DFT results

Formula  Space group  Case  Method  Surface energy [J/m²]
Li2FeN2  Ibam  (121) surface  PBEsol  0.8